DFT results

Task: estimate the r2SCAN meta-GGA result for O substituting for N (site 6 of 6) in Hf2ZrTa3N6 (space group P3m1) (1 in 24).
Answer: substitution energy -0.85 eV

Q: What does MACE-MPA-0 (machine-learned potential) give for Zn replacing Al (Zn_Al) (next to 2 As and 2 P) in Ga3Al3P5As (space group No. 1) (1 of 6 replaced)?
A: The substitution energy is 0.78 eV.

Task: estimate the PET-OMat-S+D3(BJ) (machine-learned potential) result for Ag replacing Mg (Ag_Mg) in ordered Mg0.5Zn0.5Sn0.5Ge0.5O3 (space group No. 146) (1 of 4 replaced).
Answer: substitution energy 6.77 eV

Task: estimate the SevenNet-0 (machine-learned potential) result for Mn replacing Cr (Mn_Cr) in C15 NbCr2 (space group No. 227) (1 of 16 replaced).
Answer: substitution energy -0.12 eV

Q: What does PET-OMat-S (machine-learned potential) give for Si replacing P (Si_P) in β-BaZrP2O8 (1 of 6 replaced)?
A: The substitution energy is 0.67 eV.

Task: estimate the r2SCAN+D3(BJ) result for As replacing Se (As_Se) (site 4 of 4) in NbWMo2Se8 (space group No. 187) (1 of 24 replaced).
Answer: substitution energy 1.57 eV

Task: estimate the PW91 result for Zn replacing In (Zn_In) in ordered Al0.5In0.5 (space group No. 166) (1 of 16 replaced) (remark: doubtful: it includes the strain energy of another functional's geometry).
Answer: substitution energy -0.16 eV

Task: estimate the PET-OMat-S (machine-learned potential) result for As replacing Si (As_Si) (5-fold site) in LaIrSi3 (space group No. 107) (1 of 15 replaced).
Answer: substitution energy -0.07 eV

Q: What does SevenNet-0 (machine-learned potential) give for S replacing P (S_P) in In3PAs2 (space group No. 156) (1 of 4 replaced)?
A: The substitution energy is -0.47 eV.

Q: What does GGA-PBEsol give for Ge replacing C (Ge_C) in Hf4CN3 (space group No. 221) (1 of 4 replaced)?
A: The substitution energy is 4.59 eV.

Task: estimate the DFT-LDA result for P replacing S (P_S) (site 2 of 2) in ordered CdS0.4Se0.2Te0.4 (space group No. 8) (1 of 6 replaced) (remark: doubtful: it includes the strain energy of another functional's geometry).
Answer: substitution energy 1.75 eV

Task: estimate the PBE+D3(BJ) result for S substituting for N (site 3 of 4) in α-Si3N4 (space group P31c) (1 in 16) (remark: doubtful: it includes the strain energy of another functional's geometry).
Answer: substitution energy 4.81 eV

Task: estimate the r2SCAN meta-GGA result for Bi substituting for Ti in Hf3TiN2 (space group Cc) (1 in 6) (remark: doubtful: it includes the strain energy of another functional's geometry).
Answer: substitution energy 4.04 eV

Q: What does MACE-MPA-0 (machine-learned potential) give for Sn substituting for As in RbSr3AsSe2 (space group P4/mmm) (1 in 4)?
A: The substitution energy is 1.59 eV.

Task: estimate the PBE+D3(BJ) result for Ta substituting for W (next to 3 S and 3 Se) in WMoSSe3 (space group P3m1) (1 in 6).
Answer: substitution energy -0.77 eV

Q: What does GGA-PBE give for N replacing C (N_C) (next to 3 Si and 1 W) in WSiC2 (space group No. 156) (1 of 18 replaced) (remark: doubtful: it includes the strain energy of another functional's geometry)?
A: The substitution energy is -1.14 eV.